amorphous indium gallium oxide (1:2 In:Ga) with one O replaced by N, charge 0, with N bonded to Ga at 1.88 Å, In at 2.15 Å, In at 2.21 Å / r²SCAN (remark: a learned potential made the glass) / Bader effective charge of that N: -1.12 e
HfO$_{2}$($\bar{1}$11) (monoclinic, hydroxylated, 2.3 terminal OH nm⁻² + 2.3 bridging OH nm⁻²), C atom (bonded to 2 H, C and Al, and to Hf of the surface) of intact adsorbed AlEt3, coverage 0.76 per nm² / PBEsol ΔSCF on r2SCAN+rVV10 geometries (remark: its lab check passed, but had no case like this; a bond of the surface opens) / C 1s BE (vs. E$_{vac}$ of the adsorbate-free surface, one-point calibration to experiment): 288.76 eV
B-ditantalum pentoxide (C2/c), Si dopant on an O site (Si$_\text{O}$), on the 4e site with 2 Ta neighbours at a mean 1.91 Å, with the pure elements as reservoirs / HSE (remark: a lower state may be missing; not checked against measurements) / formation energy at the VBM for charge state +2: -0.85 eV
CH2C(NH2)NH2 adsorbed on Ni/Si-terminated NiSi(111) / optB88-vdW//rev-vdW-DF2 (remark: the same calculation in rev-vdW-DF2 missed its lab check) / energy of adsorption (negative = exothermic): -2.18 eV / formation energy relative to CH$_{4}$(g), NH$_{3}$(g) and H$_{2}$(g): 0.99 eV
wurtzite AlN with In on 8.33% of the cation sites, with the dopants confined to every second basal plane, stress-free, Al44In4N48 cell / r²SCAN / basal-plane static dielectric constant at fixed strain: 8.11 / static relative permittivity ε$_{r}$ along c at constant strain: 9.47
the gas-phase protolysis SiHCl3 + N2H4 → SiHCl2NHNH2 + HCl / PBE0-D3(BJ)//ωB97X-D3(BJ) / molar reaction enthalpy Δ$_{r}$H at T = 298 K: 20.1 kJ/mol
(111) face of TiN with a full O adlayer, one-third H-capped, occupying the positions of the missing next N layer, Mo atom (in C8H27MoN4; bonded to 4 N, and to O of the surface) of reacted Mo(NMe2)4 (turned into C8H27MoN4 (with H3 from the slab, on O)), coverage 1.08 per nm² / PBEsol ΔSCF on r2SCAN+rVV10 geometries (remark: not checked against measurements; an idealized termination; other products may be lower; less sure for a transition metal in a compound) / core-level Mo 3d5/2 binding-energy shift (relative to Mo bonded to 4 N in gaseous Mo(NMe2)4, after adding the adsorbate-free surface's work function): -1.96 eV
intermediate in the aqueous oxidation of the Si-Si bond of Si(SiH3)2(OH)-SiH3 (a cluster model of silicon) by H2O2 with F⁻, 3 further explicit waters, etchant at 1 mol/L, its parts already together, multistep oxidation; at this point: with the bond whole / B3LYP-D4/C-PCM / silicon–silicon separation along the bond to the leaving group: 2.342 Å
gas-phase reaction InMe2(StBu) → InMe2(SH) + Me2C=CH2 / ωB97M(2)//PBE0-D3(BJ) (remark: not checked against measurements) / ΔH(298 K) of reaction: 69.2 kJ/mol
the reaction CNH* → CN* + H* on Cu(111) / RPBE//rev-vdW-DF2 (remark: not checked against measurements) / reaction energy with each species adsorbed separately: -0.16 eV
O-vacancy defect with NH added, near the a-Al$_{2}$O$_{3}$/a-InGa$_{3}$Zn$_{2}$O$_{8}$ heterointerface, 0.7 Å into the amorphous Al2O3 from interface 1 / r²SCAN (remark: one site in one model; a lower structure may be missing; includes a wider rearrangement of the stack; not checked against measurements) / ΔE$_{pass}$ vs. gas-phase N$_{2}$ and H$_{2}$ molecules, negative if exothermic, E$_{F}$ at the mid-gap of a-InGa$_{3}$Zn$_{2}$O$_{8}$: 0.65 eV / energy change on passivating with NH$_{3}$ and liberating H$_{2}$ (negative if exothermic), E$_{F}$ at mid-gap of amorphous InGa$_{3}$Zn$_{2}$O$_{8}$: 1.64 eV
gas-phase dissociative electron attachment e⁻ + Mo(PhEt)(CO)2 → Mo(PhEt)(CO)⁻ + CO, PhEt: ethylbenzene / PBE0-D3(BJ)//ωB97X-D3(BJ) (remark: not checked against measurements) / thermochemical onset at 0 K: 1.47 eV